DFT results

Nd4N2S3 in C2/m by r2SCAN (remark: 4f levels left out) -> calculated minimum direct energy gap 1.55 eV
tetragonal LaPd2P2 in #139 by r2SCAN -> B0 132 GPa
triclinic C9H11ClN2O in #2 by r2SCAN+rVV10 -> C 2p orbital occupancy per atom 2.8, occupied C 2p band center relative to the valence band maximum -5.11 eV, H 1s orbital occupancy per atom 0.6, occupied H 1s band center relative to the valence band maximum -6.70 eV, O 2p orbital occupancy per atom 5.0, occupied O 2p band center relative to the valence band maximum -4.42 eV
monoclinic ScSeS in #4 by r2SCAN -> wavelength at the reflectance minimum 650 nm, reflectivity at the dip 23 %